First-principles data

HfW2CrN2 (P4mm), (110) surface, 6.4 Å film by PBEsol (remark: doubtful) → DOS within ~0.2 eV of EF 0.577 states/eV per atom
IrRhAl2 (P4/mmm), (110) surface, 6.3 Å film by LDA → DOS within ~0.2 eV of EF 0.470 states/eV per atom
Ti2VN3 (I4/mmm), (001) facet, 6.3 Å thick by r2SCAN → DOS within ~0.2 eV of EF 0.490 states/eV per atom
Ni3Fe (I4/mmm) by PW91 → DOS within ~0.2 eV of EF 0.959 states/eV per atom, Fermi-surface average of vF 2.497 10⁵ m/s, spin polarisation near the Fermi level -67.98 %, maximum site-projected spin moment 2.751 μB; vs measured: Ni3Fe (Cu3Au type (L1_2), Pm-3m): ordered moment 2.97 μB (for Fe, 298 K, neutron diffraction and magnetization)